Simulation summary

compound; space group; theory; result
TaFeAs; P-62m; PBEsol+SOC; "density of states within about 0.2 eV of the Fermi level 0.725 states/eV per atom; largest spin moment on one atom 0.461 μB; largest orbital moment on one atom, in size 0.037 μB"
Ga1 Ru8; I4/mmm, No. 139; HSEsol; density of states within about 0.2 eV of the Fermi level 0.517 states/eV per atom